First-principles data

With r2SCAN with spin–orbit coupling, we obtain for ScSe2 (space group C2/m) (remark: The undoped crystal's own electrons and holes change the coefficient by 10 μV/K or more up to 10¹⁸ per cm³ at 900 K, and the second set's often at heavier doping and lower temperature too. Those values hang on the gap, and on giving electrons and holes the same relaxation time. r2SCAN usually makes a gap too narrow. HSE06 gives these bands a gap of 1.90 eV) a undoped Seebeck coefficient (900 K) of -176 μV/K.
Calculations on Bi2Te3 (space group C2/m) with HSE06 with spin–orbit coupling yield a undoped Seebeck coefficient (third, 300 K) of 98 μV/K, a undoped Seebeck coefficient (third, 600 K) of 56 μV/K and a undoped Seebeck coefficient (third, 900 K) of 30 μV/K.